crystal  system  method  remark  transition level above valence band of bixbyite In2O3 (+2/+1) [eV]
interstitial O near the interface of amorphous Al2O3 on bixbyite In2O3(001)  7.5 Å into the bixbyite In2O3 from interface 1, bonded to 1 In + 2 O at charge +2, bonded to 4 In at charge -2  TASK  one site in one model; one charge is only metastable; not converged with the cell's size; the same calculation in HSE06 missed its lab check  -0.11